When a Ga atom (with a share of the trapped electrons; neighbours O at 1.91, 1.92 and 2.05 Å; nearest metal Zn at 2.42 Å; 4.29 Å from the defect) at interstitial H (charge -1; as a hydroxyl; nearest metals Zn at 2.4 Å, Zn at 2.5 Å, Ga at 2.6 Å, Ga at 2.7 Å and Zn at 2.7 Å) in amorphous Ga-Zn oxide (Ga:Zn = 1:1) is calculated with LAK ΔSCF on r2SCAN geometries (remark: not checked against measurements; a learned potential made the glass; metals trap two of the electrons; includes a lasting rearrangement of the glass; without the cell's charged background, about 0.2 eV higher per unit of positive charge), the core-level Ga 2p binding-energy shift (relative to its element's mean in the defect-free film) is -0.54 eV.

When a Ga atom (neighbours O at 1.86, 1.86 and 1.87 Å; H at 1.55 Å; nearest metal Ga at 3.23 Å; 1.55 Å from the defect) at an O vacancy holding one H (charge +1; as H on metal; the missing O was bonded to 1 In and 2 Ga; nearest metals Ga at 1.7 Å, In at 2.2 Å, Ga at 2.8 Å, Ga at 3.0 Å and Ga at 3.3 Å) in a-InGaO (In:Ga = 1:5) is calculated with HSE06 ΔSCF on r2SCAN geometries (remark: not checked against measurements; a learned potential made the glass; includes a lasting rearrangement of the glass; without the cell's charged background, about 0.2 eV higher per unit of positive charge), the core-level Ga 2p binding-energy shift (relative to its element's mean in the defect-free film) is -0.51 eV.

We ran HSE06 ΔSCF on r2SCAN geometries on a Ga atom (with a share of the trapped electrons; neighbours O at 1.90, 1.92 and 1.97 Å; nearest metal Ga at 2.52 Å; 4.04 Å from the defect) at interstitial H (charge -1; as a hydroxyl; nearest metals Zn at 2.3 Å, Ga at 2.5 Å, Ga at 3.1 Å, Zn at 3.4 Å and Ga at 3.4 Å) in a-GaZnO (Ga:Zn = 2:1) (remark: not checked against measurements; a learned potential made the glass; metals trap two of the electrons; without the cell's charged background, about 0.2 eV higher per unit of positive charge) and found that its core-level Ga 2p binding-energy shift (relative to its element's mean in the defect-free film) is -0.53 eV.

When a Ga atom (bonded to 5 O at 1.88 to 2.05 Å; 3.1 Å from the defect's centre; 3.5 Å into the amorphous In3GaZn2O8 from the interface) at an O vacancy with added 2 H (charge +4; 2.1 Å into the amorphous In3GaZn2O8 from the interface) in a stack of amorphous HfO2 on amorphous In3GaZn2O8 is calculated with r2SCAN ΔSCF on HSE06 geometries (remark: atoms' shifts narrowly missed their lab check; one small model of the interface; includes a wider rearrangement of the stack; the passivant doesn't stay bonded at the defect), the core-level Ga 2p binding-energy shift (relative to the same atom without the defect) is 0.70 eV.

We ran HSE06 ΔSCF on a Ga atom (bonded to 4 O at 1.81 to 1.96 Å; 2.9 Å from the defect's centre; 0.1 Å into the amorphous InGaZn4O7 from the interface) at an O vacancy with added F (charge +1; 0.3 Å into the amorphous Al2O3 from the interface) in a stack of amorphous Al2O3 on amorphous InGaZn4O7 (remark: atoms' shifts narrowly missed their lab check; one small model of the interface) and found that its core-level Ga 2p binding-energy shift (relative to the same atom without the defect) is 0.50 eV.

When a Ga atom (bonded to 3 N at 1.97 to 2.07 Å and 1 Ga at 2.65 Å; 1.9 Å from the defect's centre; 4.5 Å into the GaN from the interface) (the lower in binding energy of 2 such) at an N vacancy (charge -1; 3.4 Å into the GaN from the interface) in a stack of SiO2 on GaN(1-100) is calculated with HSE06 ΔSCF (remark: atoms' shifts narrowly missed their lab check; one small model of the interface), the core-level Ga 2p binding-energy shift (relative to the same atom without the defect) is -0.97 eV.

When a Ga atom (bonded to 3 N at 1.89 to 1.90 Å; 2.1 Å from the defect's centre; 0.9 Å into the GaN from the interface at the Ga face (0001) of GaN) at an N vacancy with added H (charge +2; 1.4 Å into the GaN from the interface at the Ga face (0001) of GaN) in a stack of pseudomorphic Al₀.₂₅Ga₀.₇₅N/GaN(0001) is calculated with PBEsol ΔSCF on HSE06 geometries (remark: atoms' shifts narrowly missed their lab check; one small model of the interface; the alloy is an ordered stand-in; the passivant doesn't stay bonded at the defect), the core-level Ga 2p binding-energy shift (relative to the mean line inside the GaN without the defect) is 1.27 eV, the initial-state part of the Ga 2p shift (relative to the mean line inside the GaN without the defect) is 1.47 eV and the final-state (screening) part of the Ga 2p shift (relative to the mean line inside the GaN without the defect) is -0.20 eV.

When the nearest metal to an H on metal at an O vacancy holding one H (charge -1; with two electrons trapped on metals) in amorphous In-Ga-Zn-O (In:Ga:Zn = 3:2:1) is calculated with HSE06 ΔSCF on r2SCAN geometries (remark: not checked against measurements; a learned potential made the glass; without the cell's charged background, about 0.2 eV higher per unit of positive charge; most sites may ionize in a larger cell; some sites include a lasting rearrangement of the glass; most sites are probably less stable than at charge +1), the core-level Ga 2p binding-energy shift (relative to its element's mean in the defect-free film, mean over 15 sites where that is Ga) is -0.07 eV, the core-level Ga 2p binding-energy shift (relative to its element's mean in the defect-free film, lowest of 15 sites where that is Ga) is -0.51 eV, the core-level Ga 2p binding-energy shift (relative to its element's mean in the defect-free film, highest of 15 sites where that is Ga) is 0.64 eV, the core-level Ga 2p binding-energy shift (relative to its element's mean in the defect-free film, mean over the 7 sites where it's bonded to 3 O and 1 H) is 0.03 eV, the core-level Ga 2p binding-energy shift (relative to its element's mean in the defect-free film, mean over the 8 sites where it's bonded to 4 O and 1 H) is -0.16 eV and the core-level In 3d binding-energy shift (relative to its element's mean in the defect-free film, mean over 12 sites where that is In) is -0.15 eV.

When a Ga atom (with a share of the trapped electrons; neighbours O at 1.93, 1.96 and 2.01 Å; nearest metal Zn at 2.57 Å; 1.7 Å from the defect) at an O vacancy holding one H (charge -1; as H on metal; the missing O was bonded to 1 Ga and 3 Zn; nearest metals Zn at 1.3 Å, Ga at 1.7 Å, Zn at 2.0 Å, Zn at 2.1 Å and Zn at 3.2 Å) in amorphous Ga-Zn oxide (Ga:Zn = 1:2) is calculated with HSE06 ΔSCF on r2SCAN geometries (remark: not checked against measurements; a learned potential made the glass; it may ionize in a larger cell; metals trap two of the electrons, and in HSE06 such forms are almost never as stable as charge +1; without the cell's charged background, about 0.2 eV higher per unit of positive charge), the core-level Ga 2p binding-energy shift (relative to its element's mean in the defect-free film) is -0.72 eV.

We ran PBEsol ΔSCF on HSE06 geometries on a Ga atom (bonded to 5 O at 1.81 to 2.09 Å; 2.5 Å from the defect's centre; 0.1 Å into the β-Ga2O3 from the interface) at interstitial H (charge +1; 0.1 Å into the amorphous Al2O3 from the interface) in a stack of β-Ga₂O₃(-201) capped with amorphous Al₂O₃ (remark: atoms' shifts narrowly missed their lab check; one small model of the interface; the glass has partly ordered) and found that its core-level Ga 2p binding-energy shift (relative to the same atom without the defect) is 0.72 eV, its initial-state part of the Ga 2p shift (relative to the same atom without the defect) is 0.72 eV and its final-state (screening) part of the Ga 2p shift (relative to the same atom without the defect) is 0.00 eV.

When the metal atom (of those within 4 Å) whose 1s level changes most at interstitial H (charge +1) in amorphous In-Ga-Zn oxide (In:Ga:Zn = 1:3:6) is calculated with HSE06 ΔSCF on r2SCAN geometries (remark: not checked against measurements; a learned potential made the glass; without the cell's charged background, about 0.2 eV higher per unit of positive charge; some sites include a lasting rearrangement of the glass), the core-level Ga 2p binding-energy shift (relative to its element's mean in the defect-free film, mean over 6 sites where that is Ga) is 0.21 eV, the core-level Ga 2p binding-energy shift (relative to its element's mean in the defect-free film, lowest of 6 sites where that is Ga) is 0.02 eV and the core-level Ga 2p binding-energy shift (relative to its element's mean in the defect-free film, highest of 6 sites where that is Ga) is 0.47 eV.

When the nearest metal to an H on metal at an O vacancy holding one H (charge -1; with two electrons trapped on metals) in amorphous In-Ga-Zn-O (In:Ga:Zn = 1:1:4) is calculated with r2SCAN ΔSCF (remark: not checked against measurements; a learned potential made the glass; without the cell's charged background, about 0.2 eV higher per unit of positive charge; most sites may ionize in a larger cell; some sites include a lasting rearrangement of the glass; most sites are probably less stable than at charge +1), the core-level Ga 2p binding-energy shift (relative to its element's mean in the defect-free film, mean over 5 sites where that is Ga) is 0.05 eV, the core-level Ga 2p binding-energy shift (relative to its element's mean in the defect-free film, lowest of 5 sites where that is Ga) is -0.24 eV, the core-level Ga 2p binding-energy shift (relative to its element's mean in the defect-free film, highest of 5 sites where that is Ga) is 0.25 eV, the core-level Zn 2p binding-energy shift (relative to its element's mean in the defect-free film, mean over 16 sites where that is Zn) is 0.18 eV, the core-level Zn 2p binding-energy shift (relative to its element's mean in the defect-free film, lowest of 16 sites where that is Zn) is -0.47 eV and the core-level Zn 2p binding-energy shift (relative to its element's mean in the defect-free film, highest of 16 sites where that is Zn) is 0.61 eV.

When a Ga atom (neighbours O at 1.84, 1.84 and 1.86 Å; H at 1.58 Å; nearest metal Zn at 2.84 Å; 1.58 Å from the defect) at an O vacancy holding two H (charge 0; as two H on metals; the missing O was bonded to 1 Ga and 3 Zn; nearest metals Zn at 1.6 Å, Ga at 2.0 Å, Zn at 2.2 Å, Zn at 2.3 Å and Ga at 3.3 Å) in a-GaZnO (Ga:Zn = 1:5) is calculated with r2SCAN ΔSCF (remark: not checked against measurements; a learned potential made the glass), the core-level Ga 2p binding-energy shift (relative to its element's mean in the defect-free film) is 0.18 eV.

When a Ga atom (with a share of the trapped electrons; neighbours O at 1.85, 1.90 and 1.96 Å; nearest metal In at 2.70 Å; 1.51 Å from the defect) at an O vacancy (charge 0; the missing O was bonded to 1 In and 2 Ga; nearest metals Ga at 1.5 Å, In at 1.9 Å, Ga at 2.4 Å, In at 3.2 Å and Ga at 3.6 Å) in a-InGaO (In:Ga = 1:2) is calculated with HSE06 ΔSCF on r2SCAN geometries (remark: not checked against measurements; a learned potential made the glass), the core-level Ga 2p binding-energy shift (relative to its element's mean in the defect-free film) is -0.40 eV.

We ran r2SCAN ΔSCF on HSE06 geometries on a Ga atom (bonded to 3 N at 1.95 to 1.97 Å; 1.9 Å from the defect's centre; 3.5 Å into the Al0.25Ga0.75N from the interface at the Ga face (0001) of Al0.25Ga0.75N) at an N vacancy (charge +1; 4.0 Å into the Al0.25Ga0.75N from the interface at the Ga face (0001) of Al0.25Ga0.75N) in a stack of (0001) Al₀.₂₅Ga₀.₇₅N capped with Al₂O₃ (remark: atoms' shifts narrowly missed their lab check; one small model of the interface; the glass has partly ordered) and found that its core-level Ga 2p binding-energy shift (relative to the mean line inside the Al0.25Ga0.75N without the defect) is 0.51 eV.

We ran r2SCAN ΔSCF on a Ga atom (neighbours O at 1.78, 1.84, 1.88 and 2.09 Å; nearest metal Ga at 3.11 Å; 1.68 Å from the defect) at an O vacancy (charge +2; the missing O was bonded to 3 Ga; nearest metals Ga at 1.7 Å, Ga at 2.4 Å, Ga at 2.7 Å, Ga at 2.9 Å and Ga at 3.2 Å) in a-GaZnO (Ga:Zn = 5:1) (remark: not checked against measurements; a learned potential made the glass; without the cell's charged background, about 0.2 eV higher per unit of positive charge) and found that its core-level Ga 2p binding-energy shift (relative to its element's mean in the defect-free film) is 0.43 eV.

When a Ga atom (bonded to 3 O at 1.80 to 1.82 Å and 1 S at 2.25 Å; bonded to the added S; 1.0 Å into the amorphous InGaZnO4 from the interface) at an O vacancy with added S (charge 0; 1.6 Å into the amorphous InGaZnO4 from the interface) in a stack of amorphous InGaZnO₄ with an amorphous Al₂O₃ overlayer is calculated with HSE06 ΔSCF (remark: atoms' shifts narrowly missed their lab check; one small model of the interface), the core-level Ga 2p binding-energy shift (relative to the same atom without the defect) is 0.41 eV.

We ran r2SCAN ΔSCF on a Ga atom (with a share of the trapped electrons; neighbours O at 1.83, 1.85 and 1.94 Å; nearest metal In at 2.57 Å; 1.59 Å from the defect) at an O vacancy (charge 0; the missing O was bonded to 1 In and 2 Ga; nearest metals In at 1.3 Å, Ga at 1.6 Å, In at 3.5 Å, Ga at 3.5 Å and Ga at 3.5 Å) in a-InGaO (In:Ga = 1:1) (remark: not checked against measurements; a learned potential made the glass; includes a lasting rearrangement of the glass) and found that its core-level Ga 2p binding-energy shift (relative to its element's mean in the defect-free film) is -0.31 eV.

We ran HSE06 ΔSCF on a Ga atom (bonded to 4 O at 1.84 to 1.90 Å; 2.0 Å from the defect's centre; 1.8 Å into the amorphous InGa3Zn2O8 from the interface) at C on O's site with added H (charge +7; 2.9 Å into the amorphous InGa3Zn2O8 from the interface) in a stack of amorphous InGa₃Zn₂O₈ with an amorphous HfO₂ overlayer (remark: atoms' shifts narrowly missed their lab check; one small model of the interface; includes a wider rearrangement of the stack; an unsure alignment; atoms move off their sites) and found that its core-level Ga 2p binding-energy shift (relative to the mean line inside the amorphous InGa3Zn2O8 without the defect) is 1.44 eV.

We ran LAK ΔSCF on r2SCAN geometries on a Ga atom (neighbours O at 1.80, 1.80, 1.86 and 1.88 Å; nearest metal In at 2.91 Å; 2.94 Å from the defect) at an O vacancy (charge +2; the missing O was bonded to 1 In and 2 Ga; nearest metals Ga at 2.6 Å, In at 2.7 Å, In at 2.9 Å, Ga at 2.9 Å and Ga at 3.5 Å) in a-InGaO (In:Ga = 2:1) (remark: not checked against measurements; a learned potential made the glass; includes a lasting rearrangement of the glass; without the cell's charged background, about 0.2 eV higher per unit of positive charge) and found that its core-level Ga 2p binding-energy shift (relative to its element's mean in the defect-free film) is -0.23 eV.

We ran r2SCAN ΔSCF on HSE06 geometries on a Ga atom (bonded to 1 O at 1.91 Å and 3 N at 1.93 to 1.94 Å; bonded to the added O; 1.7 Å into the GaN from the interface at the N face (000-1) of GaN) at an N dangling bond (backed by three Ga) with O in place of the N (charge 0; 1.2 Å into the GaN from the interface at the N face (000-1) of GaN) in a stack of (0001) GaN capped with Al₂O₃ (remark: atoms' shifts narrowly missed their lab check; one small model of the interface; the glass has partly ordered) and found that its core-level Ga 2p binding-energy shift (relative to the mean line inside the GaN without the defect) is 0.39 eV.

We ran r2SCAN ΔSCF on Ga on As's site next to a vacancy of As in zinc-blende GaAs (F-43m) (charge +1, atom: Ga with 3 As at 2.40 to 2.41 Å, 3.6 Å from the defect) (remark: such values missed their lab check, which had only other elements; one k-point can split like atoms by about 0.3 eV) and found that its core-level Ga 2p binding-energy shift (relative to the perfect crystal) is 0.53 eV, its initial-state part of the Ga 2p shift (relative to the perfect crystal) is 0.70 eV and its final-state (screening) part of the Ga 2p shift (relative to the perfect crystal) is -0.17 eV.

When a Ga atom (with a share of the trapped electrons; neighbours O at 1.92, 1.94 and 2.01 Å; nearest metal Zn at 2.49 Å; 1.58 Å from the defect) at an O vacancy (charge 0; the missing O was bonded to 2 In, 1 Ga and 1 Zn; nearest metals Zn at 1.5 Å, Ga at 1.6 Å, In at 2.7 Å, In at 2.7 Å and Zn at 3.2 Å) in amorphous In-Ga-Zn-O (In:Ga:Zn = 2:1:2) is calculated with HSE06 ΔSCF on r2SCAN geometries (remark: not checked against measurements; a learned potential made the glass), the core-level Ga 2p binding-energy shift (relative to its element's mean in the defect-free film) is -0.30 eV.

When a Ga atom (with a share of the trapped electrons; neighbours O at 1.95, 1.97 and 1.98 Å; nearest metal Ga at 2.47 Å; 2.58 Å from the defect) at interstitial H (charge -1; as a hydroxyl; nearest metals Ga at 2.4 Å, Ga at 2.4 Å, Ga at 2.6 Å, Ga at 2.6 Å and Ga at 2.6 Å) in amorphous-phase Ga₂O₃ is calculated with LAK ΔSCF on r2SCAN geometries (remark: not checked against measurements; a learned potential made the glass; metals trap two of the electrons; includes a lasting rearrangement of the glass; without the cell's charged background, about 0.2 eV higher per unit of positive charge), the core-level Ga 2p binding-energy shift (relative to its element's mean in the defect-free film) is -0.43 eV.